Q: What does GGA-PBEsol give for La3AuIn2 [P4/mmm]?
A: The resistivity times mean free path, ρλ (in the basal plane) is 17.25 10⁻¹⁶ Ω m², the resistivity times mean free path, ρλ (along c) is 13.76 10⁻¹⁶ Ω m², the Poisson's ratio (Hill average) is 0.360, the longitudinal speed of sound in a polycrystal is 3.138 km/s, the transverse speed of sound in a polycrystal is 1.466 km/s and the elastic Debye temperature is 161.6 K.

Task: estimate the PET-MAD-S 1.6 (machine-learned potential) result for Cd2Hg2S3Se [Pmm2].
Answer: formation energy -0.5 eV per atom

Task: estimate the HSE result for AgYPd2 [P4/mmm].
Answer: formation energy -0.7 eV per atom

Task: estimate the HSE result for YbNi4Zn [F-43m] (remark: doubtful).
Answer: volume 14 Å³ per atom